Calculated properties

formula  symmetry  theory  work function φ [eV]
InPdMg2 (110)  #216  DFT-r2SCAN  3.9
ZrY4N5 (110)  #139  DFT-r2SCAN  1.9